Formula & System & Theory & Remark & n(gauche) for the tail bonds [per cell] & Average number of bonds formed with the substrate [per molecule] & Average length of the bonds between the molecule's oxygen and surface titanium [angstrom] \\
\hline
bare rutile TiO2(110) & ordered monolayer of the sulfonic acid C8H18O3S (R-SO3H → RSO3* + H*, R = octyl, H* on a surface anion), 2.61 molecules per nm², 1 per cell & rev-vdW-DF2 & sensitive to the slab's thickness & 0 & 2 & 2.09 \\